DFT results

compound, space group, case, theory, boron-11 quadrupole coupling constant (QCC) [MHz], EFG asymmetry parameter η, N↑ − N↓ in the atom's Voronoi cell [electrons], N_s↑ − N_s↓ in the atom's PAW sphere [electrons], PAW-sphere p spin population of the atom [electrons]
h-boron nitride, -, "complex of a B antisite on the N site and substitutional Al on the B site, at the measured lattice, charge -1, spin 1/2, about Cs symmetry, nucleus: B with 3 B at 1.62 to 1.82 Å and 1 Al at 1.91 Å, part of the defect and with the most spin", HSE06, 2.72, 0.40, 0.513, 0.043, 0.274
MgO (magnesium monoxide), Fm3̄m, "complex of substitutional B on the Mg site and substitutional Al on the Mg site, charge +1, spin 1/2, about Cs symmetry, nucleus: B with 3 O at 1.53 Å and 3 Mg at 2.53 Å, part of the defect and with the most spin", HSE06, -1.49, 0.03, 0.660, 0.129, 0.278